[r2SCAN+D3(BJ)] Y₆Cu₂Zn₃Ag (I4mm, tetragonal): density of electronic states g(E) within roughly 0.4 eV on either side of the Fermi level = 0.713 states/eV per atom
[HISS] Ti₃Cu₂Pb₃ (P6̄2m, hexagonal): density of electronic states g(E) within roughly 0.4 eV on either side of the Fermi level = 0.439 states/eV per atom